α-cristobalite SiO2(101) with 2.4 OSiMe3 and 2.4 OH per nm², reacted RuO4 (turned into CH3O4Ru (with CH3 from the slab, on Si)), coverage 0.61 per nm²
functional: r2SCAN on r2SCAN+rVV10 geometries
remark: one of several forms of this termination; other products may be lower
adsorbate-induced vacuum level shift relative to the adsorbate-free surface: 0.03 eV